{"compound": "hexagonal BN", "space_group": "P-6m2", "system": "2D sheet, 3L", "method": "LDA", "cleavage energy Ecl [J/m2]": 0.16}